Relaxed structures from a DFT study of interstitial O near the interface of Al2O3 on Al0.25Ga0.75N(0001)

They can include metastable forms and reference structures, such as a clean host or a free molecule. Learned potentials proposed many of the starting structures, and made any amorphous part.

A periodic cell (Al71Ga56H4N75O80), relaxed in r2SCAN:
286
Lattice="11.4785 0 0 -0.4415 11.47 0 -0.3357 -0.4538 23.5157" pbc="T T T"
N 3.484 0.89 0.02
N 5.565 3.183 0.043
N 2.518 4.002 0.125
N 10.939 4.8 0.121
N 7.829 5.5 0.07
N 0.79 10.091 0.061
N 0.345 1.686 0.198
N 8.707 2.411 0.165
N 4.697 6.291 0.213
N 6.905 8.594 0.197
N 6.525 0.169 0.321
N 1.724 7.083 0.279
N 10.025 7.848 0.331
N 3.935 9.33 0.254
N 9.102 10.927 0.334
Al 5.165 1.463 0.73
Ga 2.172 2.179 0.724
Ga 7.333 3.727 0.695
Ga 10.465 3.01 0.753
Ga 4.31 4.464 0.773
Ga 1.21 5.257 0.808
Ga 9.557 6.004 0.813
Ga 6.527 6.766 0.788
Al 3.474 7.577 0.848
Ga 2.554 10.626 0.758
Ga 10.946 11.34 0.804
Al 8.272 0.725 0.884
Ga 0.342 8.354 0.851
Ga 8.653 9.098 0.903
Al 5.651 9.841 0.862
N 5.161 1.395 2.675
N 2.143 2.169 2.7
N 10.506 2.97 2.706
N 7.386 3.728 2.693
N 4.304 4.49 2.732
N 6.511 6.798 2.741
N 3.386 7.559 2.735
N 5.649 9.894 2.749
N 2.542 10.669 2.721
N 10.94 11.372 2.748
N 8.23 0.685 2.762
N 1.23 5.304 2.76
N 9.601 6.013 2.766
N 0.384 8.305 2.793
N 8.714 9.092 2.819
Al 6.493 0.184 3.339
Al 3.434 0.932 3.335
Ga 5.628 3.194 3.323
Ga 2.537 3.975 3.345
Ga 3.858 9.364 3.346
Ga 0.356 1.698 3.352
Ga 8.725 2.477 3.353
Ga 10.94 4.746 3.38
Ga 7.821 5.503 3.36
Ga 4.741 6.283 3.354
Al 1.673 7.044 3.375
Ga 10.059 7.807 3.381
Ga 6.941 8.58 3.405
Ga 0.799 10.115 3.393
Ga 9.154 10.893 3.39
N 6.516 0.176 5.239
N 3.401 0.894 5.253
N 0.309 1.72 5.312
N 8.78 2.475 5.312
N 5.641 3.212 5.281
N 2.539 3.973 5.298
N 10.923 4.702 5.34
N 7.806 5.542 5.313
N 4.79 6.311 5.312
N 1.661 7.031 5.273
N 10.03 7.836 5.332
N 3.834 9.382 5.298
N 0.822 10.123 5.34
N 9.168 10.836 5.342
N 6.984 8.559 5.355
Ga 8.282 0.678 5.919
Ga 5.173 1.427 5.898
Ga 2.095 2.188 5.943
Al 10.501 2.954 5.945
Ga 7.412 3.731 5.916
Ga 4.316 4.503 5.891
Ga 1.218 5.251 5.949
Ga 9.601 6.022 5.916
Al 6.526 6.803 5.908
Ga 3.424 7.577 5.915
Ga 0.344 8.323 5.933
Al 8.73 9.084 5.926
Ga 5.628 9.864 5.909
Al 2.548 10.628 5.919
Ga 11.386 -0.085 5.955
N 5.166 1.441 7.849
N 4.272 4.49 7.834
N 6.533 6.802 7.796
N 8.753 9.095 7.822
N 2.57 10.6 7.819
N -0.054 -0.055 7.913
N 8.288 0.702 7.876
N 2.063 2.222 7.924
N 10.5 2.898 7.857
N 7.443 3.696 7.87
N 1.252 5.218 7.927
N 9.618 6.007 7.857
N 3.433 7.616 7.869
N 0.352 8.308 7.882
N 5.585 9.869 7.856
Ga 5.634 3.231 8.436
Ga 4.761 6.293 8.415
Ga 6.962 8.613 8.436
Ga 6.508 0.183 8.491
Ga 3.404 0.912 8.5
Al 0.334 1.683 8.537
Al 8.75 2.441 8.459
Al 2.576 3.965 8.478
Ga 10.905 4.715 8.501
Ga 7.842 5.521 8.466
Ga 1.68 7.043 8.507
Ga 10.059 7.788 8.494
Al 3.859 9.372 8.465
Ga 0.811 10.09 8.527
Ga 9.198 10.883 8.492
N 8.78 2.454 10.344
N 4.772 6.27 10.337
N 6.473 0.192 10.447
N 5.618 3.264 10.375
N 2.66 3.973 10.395
N 7.816 5.536 10.416
N 10.067 7.754 10.436
N 6.939 8.691 10.37
N 3.862 9.406 10.361
N 9.223 10.884 10.437
N 3.387 0.875 10.471
N 0.314 1.678 10.491
N 10.871 4.69 10.472
N 1.698 7.011 10.486
N 0.858 10.039 10.489
Ga 7.421 3.713 10.915
Ga 1.229 5.182 10.892
Ga 5.149 1.498 11.008
Ga 2.106 2.207 11.034
Al 10.458 2.921 11.034
Al 4.396 4.551 10.984
Ga 6.507 6.864 10.963
Ga 3.501 7.594 10.967
Ga 8.753 9.105 10.976
Al 5.599 9.903 10.99
Ga 8.285 0.672 11.069
Ga 0.342 8.252 11.128
Al 2.56 10.585 11.106
Ga -0.052 -0.194 11.182
Ga 9.542 6.015 11.174
H 8.287 0.661 12.603
O 1.101 4.931 12.729
O 6.586 7.346 12.732
O 5.337 9.923 12.729
O 4.803 1.994 12.834
O 7.385 3.395 12.755
O 4.761 4.745 12.751
O 3.892 7.494 12.771
O 9.07 8.963 12.787
O 10.428 2.945 12.863
O 2.594 10.762 12.898
O 1.94 2.367 12.976
O 9 6.129 13.003
O 0.24 7.864 13.01
O -0.228 10.719 12.98
Al 8.147 7.681 13.547
Al 0.574 3.426 13.598
Al 5.742 3.374 13.627
Al 0.845 6.366 13.747
Al 5.331 8.322 13.709
Al 8.79 2.883 13.788
Al 4.035 6.045 13.767
Al 4.169 10.757 13.844
Al 10.567 9.181 13.939
Al 3.397 2.1 13.964
Al 1.151 11.093 14.194
O 8.736 1.299 14.625
O 2.431 6.136 14.596
O -0.365 5.559 14.69
O 5.598 0.404 14.817
O 4.211 3.461 14.842
Al 9.325 5.784 14.795
O 6.96 8.572 14.762
O 5.087 6.77 14.948
O 4.253 9.322 14.87
O 3.164 0.625 14.972
O 9.543 7.67 14.978
O 9.454 10.221 15.031
O 0.484 0.782 15.072
O 6.787 2.923 15.074
O 9.153 3.989 15.088
O 0.717 9.586 15.114
Al 10.197 0.439 15.255
Al 7.104 1.069 15.441
O 0.762 3.35 15.35
O 7.526 5.837 15.498
Al 8.066 9.511 15.86
Al 6.538 7.242 16.027
Al 7.539 4.152 16.199
Al -0.269 4.652 16.246
Al 2.544 6.355 16.34
Al 4.561 0.738 16.361
O 7.318 10.994 16.43
Al 0.555 1.914 16.561
Al 4.397 3.816 16.582
Al 4.037 9.042 16.561
O 2.568 8.07 16.709
O 10.32 1.277 16.784
Al 0.87 8.982 16.78
O 9.739 5.704 16.855
O 0.895 5.951 16.906
O 6.193 1.343 17.03
O 0.198 7.246 17.015
Al 9.725 7.52 16.967
O 7.981 8.119 16.986
O 3.83 2.236 17.129
O 5.956 4.407 17.229
O 3.298 5.07 17.249
O 5.32 7.958 17.229
O 10.549 9.121 17.299
O 3.972 10.665 17.312
O -0.2 3.406 17.541
O 8.504 3.711 17.68
Al 7.191 0.285 17.94
O 1.519 1.32 17.993
Al 9.615 2.386 17.959
O 1.522 9.77 18.329
Al 9.067 5.281 18.572
O 8.488 1.135 18.67
Al 3.242 2.223 18.799
O 9.695 7.158 18.904
Al 5.061 7.595 18.944
Al 10.228 9.292 19.028
Al 1.519 -0.106 19.09
Al 5.88 4.551 19.051
O 5.893 10.739 19.107
O 2.095 3.601 19.191
Al 4.086 10.578 19.224
Al 0.268 3.4 19.335
Al 2.914 5.225 19.252
O 4.632 5.926 19.281
O 1.667 6.564 19.35
O 3.732 8.742 19.268
O 8.643 10.092 19.297
O -0.64 10.978 19.289
O 3.388 0.518 19.47
O 10.548 2.104 19.497
O 4.77 3.197 19.521
O 10.645 4.878 19.482
Al 1.929 8.37 19.51
Al 9.833 0.44 19.616
O 7.512 5.136 19.578
Al -0.209 6.616 19.71
O 6.477 8.033 19.824
Al 7.073 9.633 19.765
O 0.099 8.457 19.953
O 1.602 -0.361 21.031
O 6.698 2.009 21.222
O 0.539 3.554 21.218
O 3.032 5.04 21.173
O 3.985 10.53 21.201
O 9.275 0.559 21.332
O 2.035 8.571 21.341
O 3.389 2.206 21.427
Al 5.205 2.858 21.41
O 5.772 4.684 21.418
O 8.92 3.783 21.477
Al 7.57 5.055 21.515
O 10.8 6.3 21.47
O 7.194 9.691 21.534
Al 3.179 0.375 21.555
O 7.995 6.849 21.613
O 4.803 7.552 21.603
O 9.995 9.202 21.624
Al 0.466 9.517 21.624
Al 10.58 4.478 21.724
Al 8.311 2.059 21.788
Al 2.226 3.558 21.762
Al 6.601 7.996 21.769
Al 4.45 5.812 21.865
Al 3.652 8.919 21.901
Al 9.604 7.468 22.02
Al 8.724 10.406 22.028
H 0.002 1.209 22.692
H 6.218 -0.308 22.811
H 1.354 6.652 22.774

A periodic cell (Al71Ga56H4N75O80, charge +1, net moment 1 μB), relaxed in r2SCAN:
286
Lattice="11.4785 0 0 -0.4415 11.47 0 -0.3357 -0.4538 23.5157" pbc="T T T"
N 3.498 0.879 0.024
N 5.578 3.176 0.044
N 2.533 3.993 0.133
N 10.95 4.784 0.13
N 7.843 5.49 0.073
N 0.806 10.081 0.069
N 0.357 1.676 0.203
N 8.72 2.395 0.167
N 4.712 6.288 0.207
N 6.922 8.588 0.191
N 6.538 0.16 0.322
N 1.735 7.074 0.283
N 10.04 7.84 0.333
N 3.95 9.323 0.257
N 9.116 10.915 0.344
Al 5.178 1.455 0.737
Ga 2.183 2.171 0.731
Ga 7.348 3.717 0.703
Ga 10.475 2.996 0.764
Ga 4.324 4.462 0.776
Ga 1.222 5.248 0.814
Ga 9.571 5.994 0.819
Ga 6.539 6.76 0.789
Ga 2.57 10.618 0.768
Ga 10.96 11.334 0.814
Al 8.283 0.715 0.893
Al 3.486 7.569 0.852
Ga 0.355 8.344 0.86
Ga 8.666 9.085 0.912
Al 5.667 9.833 0.866
N 5.17 1.393 2.678
N 2.151 2.166 2.704
N 10.512 2.966 2.714
N 7.395 3.727 2.697
N 4.314 4.489 2.733
N 6.52 6.798 2.743
N 3.396 7.558 2.738
N 2.551 10.668 2.726
N 8.237 0.682 2.769
N 1.237 5.303 2.763
N 9.608 6.012 2.77
N 0.391 8.305 2.798
N 8.721 9.089 2.826
N 5.659 9.892 2.752
N 10.948 11.37 2.755
Al 6.5 0.183 3.346
Al 3.442 0.932 3.34
Ga 5.636 3.192 3.326
Ga 2.545 3.974 3.344
Ga 3.868 9.364 3.35
Ga 0.364 1.697 3.358
Ga 8.732 2.474 3.361
Ga 10.947 4.745 3.382
Ga 7.829 5.503 3.364
Ga 4.75 6.283 3.357
Al 1.68 7.044 3.377
Ga 10.066 7.805 3.386
Ga 6.947 8.579 3.412
Ga 0.807 10.115 3.399
Ga 9.162 10.892 3.396
N 6.519 0.18 5.247
N 3.405 0.9 5.257
N 0.311 1.727 5.317
N 8.781 2.479 5.322
N 5.644 3.215 5.285
N 2.541 3.979 5.296
N 10.925 4.709 5.342
N 7.81 5.548 5.32
N 4.795 6.317 5.317
N 1.662 7.038 5.274
N 10.032 7.841 5.337
N 3.839 9.392 5.3
N 0.826 10.131 5.346
N 9.17 10.844 5.35
N 6.986 8.565 5.366
Ga 8.281 0.684 5.926
Ga 5.174 1.431 5.905
Ga 2.099 2.195 5.942
Al 10.503 2.963 5.947
Ga 7.413 3.737 5.918
Ga 4.316 4.506 5.886
Ga 1.22 5.257 5.944
Ga 9.606 6.028 5.919
Al 6.53 6.808 5.914
Ga 3.426 7.587 5.906
Ga 0.345 8.331 5.931
Al 8.734 9.091 5.926
Ga 5.629 9.872 5.918
Al 2.552 10.637 5.924
Ga 11.388 -0.077 5.957
N 4.266 4.495 7.829
N 6.535 6.811 7.81
N 8.755 9.108 7.826
N 2.572 10.617 7.826
N -0.058 -0.039 7.918
N 8.282 0.714 7.891
N 5.162 1.45 7.859
N 2.061 2.237 7.922
N 10.498 2.918 7.861
N 7.438 3.709 7.876
N 1.249 5.232 7.92
N 9.621 6.019 7.867
N 3.428 7.635 7.857
N 0.346 8.326 7.881
N 5.583 9.883 7.873
Ga 5.628 3.24 8.434
Ga 4.741 6.303 8.385
Ga 6.967 8.632 8.427
Ga 6.5 0.2 8.509
Ga 3.396 0.932 8.51
Al 0.333 1.703 8.529
Al 8.75 2.459 8.458
Al 2.566 3.98 8.476
Ga 10.914 4.73 8.506
Ga 7.849 5.526 8.464
Ga 1.677 7.058 8.488
Ga 10.058 7.803 8.491
Al 3.852 9.383 8.472
Ga 0.812 10.107 8.521
Ga 9.195 10.897 8.488
N 8.777 2.483 10.343
N 4.738 6.282 10.303
N 5.607 3.277 10.375
N 2.642 4.001 10.391
N 7.824 5.548 10.44
N 10.061 7.775 10.448
N 6.952 8.707 10.373
N 3.85 9.414 10.377
N 9.216 10.902 10.446
N 6.459 0.209 10.488
N 3.366 0.908 10.486
N 0.305 1.708 10.478
N 10.876 4.717 10.494
N 1.685 7.043 10.451
N 0.855 10.068 10.486
Ga 7.404 3.719 10.917
Ga 1.239 5.232 10.919
Ga 6.467 6.864 10.859
Ga 5.117 1.527 11.041
Al 10.459 2.944 11.04
Al 4.377 4.567 10.963
Ga 3.471 7.592 10.974
Ga 8.768 9.129 10.977
Al 5.592 9.903 10.986
Ga -0.048 -0.143 11.139
Ga 8.282 0.704 11.052
Ga 2.082 2.254 11.06
Ga 0.354 8.277 11.109
Al 2.554 10.617 11.112
Ga 9.557 6.033 11.159
H 8.352 0.763 12.589
O 6.449 7.293 12.642
O 4.75 4.756 12.714
O 1.156 5.088 12.749
O 5.325 9.841 12.731
O 7.352 3.379 12.762
O 3.77 7.409 12.795
O 9.067 8.937 12.847
O 4.729 2.05 12.869
O 10.401 2.979 12.863
O 2.607 10.824 12.917
O 1.861 2.484 12.978
O 0.237 7.948 12.987
O -0.226 10.812 12.95
O 8.992 6.216 13.132
Al 7.975 7.665 13.351
Al 5.7 3.408 13.608
Al 8.77 2.775 13.717
Al 0.498 3.632 13.677
Al 5.204 8.215 13.669
Al 3.937 5.933 13.815
Al 4.176 10.687 13.818
Al 0.785 6.461 13.882
Al 10.67 9.316 13.864
Al 3.304 2.252 13.989
Al 1.603 -0.182 14.175
O 8.652 1.233 14.637
O -0.407 5.218 14.561
O 2.387 6.113 14.705
O 7.016 8.482 14.695
O 5.506 0.363 14.815
O 4.118 3.653 14.833
Al 9.292 5.565 14.822
O 5.095 6.72 14.889
O 4.226 9.26 14.87
O 3.047 0.804 15.016
O 0.377 0.864 15.008
O 6.621 2.888 15.095
O 8.999 3.839 15.075
O 0.771 9.83 15.126
O 9.479 10.159 15.078
O 10.29 7.648 15.223
Al 10.145 0.425 15.266
Al 7.004 1.059 15.427
O 0.894 3.332 15.41
O 7.547 5.794 15.52
O 0.214 7.457 15.479
Al 8.003 9.528 15.805
Al 6.512 7.176 15.966
Al 7.468 4.072 16.205
Al 4.476 0.752 16.35
Al -0.145 4.616 16.297
Al 2.401 6.322 16.444
O 7.24 10.957 16.402
Al 0.558 1.888 16.547
Al 4.362 3.87 16.592
Al 4.009 9.011 16.574
O 2.488 8.066 16.738
Al 0.922 9.069 16.706
O 10.309 1.208 16.811
O 9.779 5.672 16.775
O 8.076 8.09 16.843
O 6.142 1.313 17.03
O 0.791 5.942 16.994
O 3.828 2.28 17.131
Al 9.702 7.443 17.114
O 5.938 4.422 17.247
O 5.338 7.926 17.192
O 3.287 5.107 17.33
O 3.937 10.653 17.285
O 10.776 8.825 17.432
O -0.229 3.348 17.548
O 8.497 3.68 17.67
Al 7.153 0.264 17.925
O 1.516 1.303 17.981
Al 9.606 2.344 17.952
O 1.54 9.784 18.347
Al 9.083 5.18 18.6
O 8.467 1.088 18.652
Al 3.282 2.235 18.817
O 9.706 7.001 18.896
Al 5.086 7.575 18.931
Al 1.55 -0.094 19.1
Al 5.887 4.54 19.085
Al 10.322 9.312 19.075
O 5.895 10.692 19.086
O 2.099 3.577 19.208
O 3.746 8.719 19.215
O 8.682 10.021 19.22
Al 4.082 10.56 19.213
Al 0.28 3.329 19.349
Al 2.933 5.203 19.276
O 4.655 5.92 19.317
O -0.619 10.985 19.272
O 1.68 6.546 19.35
O 3.406 0.521 19.458
O 10.522 2.068 19.502
O 4.778 3.189 19.535
O 10.67 4.804 19.501
Al 1.942 8.361 19.506
Al 9.823 0.411 19.601
O 7.532 5.09 19.592
Al -0.179 6.539 19.739
Al 7.106 9.614 19.748
O 6.514 8.01 19.788
O 0.11 8.399 19.982
O 1.617 -0.372 21.031
O 6.704 1.984 21.223
O 0.547 3.492 21.234
O 3.038 5.026 21.182
O 3.99 10.513 21.182
O 9.267 0.52 21.314
O 2.064 8.564 21.332
O 3.405 2.19 21.433
Al 5.22 2.841 21.442
O 5.787 4.669 21.421
O 8.93 3.753 21.485
Al 7.586 5.034 21.537
O 10.806 6.257 21.479
O 7.225 9.67 21.511
Al 3.194 0.363 21.567
O 8.015 6.833 21.606
O 4.828 7.552 21.588
O 10.011 9.191 21.611
Al 10.592 4.431 21.739
Al 0.498 9.503 21.65
Al 8.316 2.032 21.792
Al 2.237 3.537 21.773
Al 6.625 7.981 21.765
Al 4.465 5.807 21.858
Al 3.675 8.911 21.911
Al 9.624 7.448 22.026
Al 8.739 10.386 22.048
H 0.016 1.203 22.697
H 6.232 -0.309 22.812
H 1.366 6.641 22.778

A periodic cell (Al71Ga56H4N75O80, charge +2), relaxed in r2SCAN:
286
Lattice="11.4785 0 0 -0.4415 11.47 0 -0.3357 -0.4538 23.5157" pbc="T T T"
N 3.494 0.882 0.023
N 5.579 3.176 0.064
N 2.532 3.992 0.126
N 10.948 4.786 0.11
N 7.843 5.491 0.079
N 0.804 10.086 0.068
N 0.353 1.679 0.2
N 8.714 2.399 0.172
N 4.714 6.29 0.198
N 6.924 8.588 0.191
N 6.535 0.162 0.322
N 1.736 7.077 0.274
N 10.042 7.84 0.327
N 3.95 9.328 0.252
N 9.113 10.918 0.343
Al 5.172 1.452 0.734
Ga 2.18 2.171 0.722
Ga 7.344 3.723 0.7
Ga 10.472 3.003 0.751
Ga 4.317 4.475 0.762
Ga 1.216 5.253 0.794
Ga 9.573 6 0.805
Ga 6.537 6.766 0.78
Al 3.487 7.575 0.837
Ga 0.354 8.349 0.849
Ga 2.568 10.62 0.758
Ga 10.956 11.335 0.806
Al 8.278 0.716 0.89
Ga 8.666 9.088 0.902
Al 5.666 9.835 0.857
N 5.17 1.39 2.682
N 2.149 2.165 2.7
N 10.511 2.967 2.708
N 7.395 3.726 2.701
N 4.315 4.49 2.724
N 6.525 6.796 2.738
N 3.4 7.557 2.73
N 5.662 9.889 2.748
N 2.552 10.666 2.722
N 8.238 0.681 2.769
N 1.238 5.302 2.75
N 9.613 6.012 2.763
N 0.394 8.306 2.792
N 8.725 9.087 2.821
N 10.949 11.371 2.752
Al 6.501 0.18 3.346
Al 3.441 0.928 3.338
Ga 5.633 3.186 3.323
Ga 2.544 3.968 3.335
Ga 3.871 9.363 3.344
Ga 0.365 1.695 3.357
Ga 8.734 2.47 3.362
Ga 10.952 4.742 3.378
Ga 7.835 5.501 3.361
Ga 4.754 6.282 3.35
Al 1.684 7.042 3.37
Ga 10.073 7.805 3.381
Ga 6.952 8.579 3.407
Ga 0.811 10.114 3.395
Ga 9.165 10.891 3.392
N 6.519 0.18 5.247
N 3.405 0.9 5.254
N 0.313 1.726 5.314
N 8.782 2.477 5.32
N 5.645 3.213 5.28
N 2.543 3.978 5.286
N 10.929 4.707 5.336
N 7.814 5.545 5.314
N 4.796 6.314 5.308
N 1.664 7.037 5.267
N 10.036 7.838 5.332
N 3.841 9.391 5.295
N 0.827 10.13 5.341
N 9.171 10.843 5.346
N 6.988 8.564 5.36
Ga 8.281 0.682 5.93
Ga 5.173 1.43 5.907
Ga 2.099 2.196 5.946
Ga 7.413 3.737 5.921
Ga 4.314 4.508 5.887
Ga 1.221 5.259 5.947
Ga 9.608 6.029 5.921
Al 6.53 6.81 5.913
Ga 3.425 7.589 5.905
Ga 0.346 8.332 5.933
Al 8.734 9.091 5.926
Ga 5.629 9.872 5.919
Al 2.552 10.637 5.926
Ga 11.388 -0.077 5.958
Al 10.504 2.963 5.953
N 4.268 4.492 7.824
N 6.539 6.807 7.805
N 3.431 7.63 7.849
N 8.76 9.103 7.822
N 2.576 10.614 7.825
N -0.055 -0.043 7.915
N 8.285 0.709 7.89
N 5.165 1.446 7.857
N 2.064 2.235 7.92
N 10.502 2.915 7.862
N 7.442 3.705 7.874
N 1.251 5.23 7.914
N 9.625 6.015 7.864
N 0.35 8.323 7.878
N 5.587 9.878 7.87
Ga 5.63 3.235 8.44
Ga 4.745 6.299 8.39
Ga 6.972 8.626 8.433
Ga 6.502 0.195 8.517
Ga 3.399 0.929 8.518
Al 0.338 1.7 8.538
Al 8.755 2.454 8.465
Al 2.568 3.977 8.486
Ga 10.918 4.726 8.519
Ga 7.854 5.521 8.473
Ga 1.682 7.053 8.495
Ga 10.063 7.797 8.499
Al 3.855 9.376 8.479
Ga 0.817 10.103 8.527
Ga 9.2 10.891 8.493
N 8.781 2.474 10.347
N 4.741 6.281 10.301
N 5.608 3.274 10.373
N 2.642 4.002 10.394
N 7.829 5.543 10.438
N 1.689 7.041 10.447
N 10.065 7.769 10.446
N 6.954 8.701 10.37
N 3.851 9.407 10.379
N 9.221 10.894 10.443
N 6.459 0.204 10.489
N 3.367 0.907 10.487
N 0.307 1.704 10.479
N 10.881 4.715 10.497
N 0.858 10.066 10.483
Ga 7.407 3.715 10.921
Ga 1.241 5.236 10.94
Ga 6.47 6.858 10.868
Al 4.378 4.567 10.973
Ga 3.471 7.587 10.993
Ga 8.769 9.123 10.988
Al 5.593 9.895 10.995
Ga -0.046 -0.147 11.149
Ga 8.283 0.696 11.056
Ga 5.115 1.527 11.054
Ga 2.081 2.255 11.073
Al 10.464 2.943 11.05
Ga 0.356 8.277 11.117
Al 2.555 10.616 11.119
Ga 9.56 6.031 11.183
H 8.362 0.717 12.594
O 6.456 7.286 12.644
O 4.76 4.763 12.713
O 5.321 9.825 12.733
O 7.353 3.368 12.758
O 1.161 5.112 12.765
O 3.764 7.385 12.808
O 9.063 8.926 12.843
O 4.721 2.064 12.87
O 10.404 2.991 12.867
O -0.228 10.809 12.949
O 2.609 10.824 12.916
O 1.856 2.5 12.979
O 0.242 7.956 12.976
O 9.003 6.203 13.125
Al 7.979 7.652 13.366
Al 5.701 3.417 13.608
Al 8.775 2.787 13.719
Al 0.497 3.657 13.699
Al 5.201 8.196 13.679
Al 4.174 10.672 13.821
Al 3.925 5.909 13.851
Al 0.786 6.489 13.918
Al 10.668 9.305 13.881
Al 3.296 2.271 13.998
Al 1.601 -0.167 14.172
O 8.646 1.24 14.624
O -0.39 5.217 14.583
O 2.378 6.109 14.747
O 7.014 8.481 14.697
O 5.502 0.359 14.805
O 4.109 3.689 14.825
Al 9.313 5.57 14.835
O 5.105 6.711 14.891
O 4.216 9.247 14.871
O 3.04 0.817 15.012
O 0.366 0.874 15.001
O 6.611 2.895 15.095
O 8.993 3.845 15.073
O 0.768 9.858 15.13
O 9.468 10.168 15.067
O 10.263 7.675 15.19
Al 10.133 0.427 15.264
Al 6.998 1.061 15.42
O 0.91 3.331 15.425
O 7.558 5.807 15.511
O 0.206 7.491 15.461
Al 8.002 9.529 15.806
Al 6.514 7.179 15.974
Al 7.474 4.082 16.196
Al 4.474 0.749 16.341
Al -0.112 4.633 16.335
O 7.243 10.965 16.396
Al 0.548 1.89 16.547
Al 2.347 6.295 16.496
Al 4.37 3.883 16.586
Al 3.992 8.998 16.575
Al 0.907 9.04 16.684
O 10.301 1.193 16.817
O 9.78 5.673 16.768
O 2.474 8.052 16.755
O 8.073 8.094 16.852
O 6.135 1.312 17.022
O 3.831 2.289 17.11
O 0.812 5.86 17.133
Al 9.708 7.444 17.094
O 5.948 4.436 17.237
O 5.332 7.926 17.196
O 3.931 10.65 17.279
O 3.324 5.116 17.354
O 10.761 8.837 17.421
O -0.251 3.33 17.551
O 8.493 3.684 17.669
Al 7.149 0.267 17.917
O 1.524 1.317 17.984
Al 9.6 2.344 17.951
O 1.533 9.784 18.341
Al 9.086 5.184 18.594
O 8.454 1.094 18.661
Al 3.253 2.228 18.779
O 9.715 6.989 18.885
Al 5.084 7.579 18.933
Al 1.548 -0.096 19.092
Al 5.888 4.548 19.062
Al 10.325 9.323 19.06
O 5.893 10.696 19.082
O 2.098 3.576 19.217
O 3.748 8.726 19.228
O 8.685 10.027 19.236
Al 4.081 10.565 19.2
Al 0.277 3.318 19.341
Al 2.932 5.207 19.272
O 4.665 5.924 19.348
O -0.621 10.994 19.27
O 1.704 6.56 19.404
O 3.404 0.527 19.457
O 10.512 2.067 19.509
O 4.784 3.189 19.523
O 10.658 4.787 19.533
Al 1.941 8.371 19.505
Al 9.817 0.412 19.6
O 7.529 5.091 19.591
Al -0.163 6.536 19.716
Al 7.102 9.619 19.745
O 6.514 8.014 19.793
O 0.104 8.406 19.976
O 1.612 -0.362 21.03
O 0.545 3.474 21.237
O 3.043 5.015 21.186
O 3.995 10.524 21.183
O 9.261 0.526 21.32
O 6.681 1.966 21.256
O 2.058 8.582 21.336
O 3.415 2.192 21.443
Al 5.202 2.85 21.388
O 5.789 4.659 21.436
O 8.914 3.75 21.488
Al 7.583 5.037 21.518
O 10.815 6.265 21.47
O 7.219 9.674 21.513
Al 3.196 0.366 21.551
O 8.015 6.832 21.609
O 4.829 7.559 21.596
O 10.013 9.197 21.622
Al 0.491 9.511 21.637
Al 10.587 4.435 21.688
Al 8.311 2.032 21.787
Al 2.235 3.531 21.755
Al 4.468 5.811 21.834
Al 6.624 7.984 21.753
Al 3.675 8.92 21.898
Al 9.63 7.45 22.01
Al 8.735 10.388 22.04
H 0.012 1.209 22.693
H 6.227 -0.304 22.811
H 1.364 6.647 22.768
